| compound | symmetry | case | theory | remark | nearest-neighbour distance dNN of Ba (neighbour: P), charge +2 [Å] | Ba off-site displacement, q = +2 [Å] |
|---|---|---|---|---|---|---|
| zinc-blende BP | F-43m | substitutional Ba impurity at the B site (BaB) | DD-RSH-CAM | this charge state isn't settled | 2.54 | 0.57 |